- stannite-type Cu<sub>2</sub>ZnSiTe<sub>4</sub>: Boltzmann equation in r²SCAN coherence fraction κ<sub>C</sub>/(κ<sub>P</sub> + κ<sub>C</sub>) at 300 K from r2SCAN BTE calculations 1.00 %, ratio of κ<sub>L</sub> in the most conductive direction to that in the least conductive at 300 K (Boltzmann transport, r²SCAN) 1.26, worst-direction phonon thermal conductivity k<sub>ph</sub> at 300 K (Boltzmann transport, r2SCAN) 7.30 W m-1 K-1, average phonon linewidth-to-frequency ratio at 300 K from the Boltzmann transport equation with r2SCAN 1.00 %, r2SCAN direction-averaged lattice thermal conductivity κ<sub>L</sub> at 300 K 8.6 W m-1 K-1
- Al<sub>4</sub>(P<sub>2</sub>S<sub>6</sub>)<sub>3</sub> (No. 5): Boltzmann equation in r²SCAN+rVV10 coherence fraction κ<sub>C</sub>/(κ<sub>P</sub> + κ<sub>C</sub>) at 300 K from r2SCAN BTE calculations 4.37 %, ratio of κ<sub>L</sub> in the most conductive direction to that in the least conductive at 300 K (Boltzmann transport, r²SCAN) 4.02, worst-direction phonon thermal conductivity k<sub>ph</sub> at 300 K (Boltzmann transport, r2SCAN) 1.97 W m-1 K-1, average phonon linewidth-to-frequency ratio at 300 K from the Boltzmann transport equation with r2SCAN 1.36 %, average lattice thermal conductivity at 300 K (r2SCAN+rVV10) 5.93 W m-1 K-1
- Tl2O3 (R-3c): Boltzmann equation in r²SCAN coherence fraction κ<sub>C</sub>/(κ<sub>P</sub> + κ<sub>C</sub>) at 300 K from r2SCAN BTE calculations 5.70 %, average phonon linewidth-to-frequency ratio at 300 K from the Boltzmann transport equation with r2SCAN 3.52 %
- Ca<sub>3</sub>ZnO<sub>4</sub> (No. 186): Boltzmann equation in r²SCAN coherence fraction κ<sub>C</sub>/(κ<sub>P</sub> + κ<sub>C</sub>) at 300 K from r2SCAN BTE calculations 5.00 %, ratio of κ<sub>L</sub> in the most conductive direction to that in the least conductive at 300 K (Boltzmann transport, r²SCAN) 2.34, worst-direction phonon thermal conductivity k<sub>ph</sub> at 300 K (Boltzmann transport, r2SCAN) 6.93 W m-1 K-1, mean phonon Γ/ω (r2SCAN, 300 K) 3.0 %, BTE-calculated mean phonon thermal conductivity κ<sub>ph</sub> at 300 K using the r²SCAN functional 10.03 W m-1 K-1